Calculated properties

harmonic transition-state theory on RPBE//rev-vdW-DF2 predicts that the reaction CH3OH* → CH3O* + H* on Ir(111) precovered with 3.9 CO per nm² (1.03 nm² cell) (remark: the reactant is unbound in this method, so this means little) has a log₁₀ of the forward rate constant k_f (s⁻¹) at 200 °C of 4.9, a log₁₀ of the forward rate constant k_f (s⁻¹) at 300 °C of 6.2 and a log₁₀ of the forward rate constant k_f (s⁻¹) at 400 °C of 7.1.
harmonic transition-state theory on RPBE//rev-vdW-DF2 gives the reaction Rh(acac)(cod)* → Rh(acac)* + cod* on Rh(211) precovered with 5.6 CH3 per nm² (1.78 nm² cell, acac: acetylacetonate, cod: 1,5-cyclooctadiene) (remark: the layer rearranges into a higher form than its reference, and a lower one may exist; a lower path may have been missed; DFT didn't follow the whole path; may be too fast, as any rise to the separated fragments isn't counted; the reactant is unbound in this method, so this means little) a log₁₀ of the forward rate constant k_f (s⁻¹) at 200 °C of -18.1, a log₁₀ of the forward rate constant k_f (s⁻¹) at 300 °C of -12.8 and a log₁₀ of the forward rate constant k_f (s⁻¹) at 400 °C of -9.0.
harmonic transition-state theory on optB88-vdW//rev-vdW-DF2 gives the reaction Mo(CH2CHCH2)Cp(CO)2* → Mo(CH2CHCH)Cp(CO)2* + H* on Mo(110) precovered with 4.6 NH per nm² (slab cell with a surface area of 1.75 nm²) (remark: the same calculation in rev-vdW-DF2 missed its lab check on clean surfaces' barriers; the barrier may be too high, as the path starts above the reactants' lowest state; may be too fast, as any rise to the separated fragments isn't counted) a log₁₀ of the forward rate constant k_f (s⁻¹) at 200 °C of 1.6, a log₁₀ of the forward rate constant k_f (s⁻¹) at 300 °C of 3.7, a log₁₀ of the forward rate constant k_f (s⁻¹) at 400 °C of 5.1 and a log10(s_r) at 300 °C, with s_r the reactive sticking coefficient without blocking by the layer of 0.0.